First-principles data

LDA gives rocksalt potassium chloride [Fm-3m, #225] (at the lattice parameters of TlCl) a hole effective mass (harmonic mean over directions) of 1.449 m_0.